Crystal  Space group  Functional  Migration barrier for F by vacancies in all three directions [eV]
Ba2 Co1 F6  #139  r2SCAN+U (on a learned potential's structures, which DFT didn't relax again where its forces were small, with any size correction from that potential's own relaxations)  0.931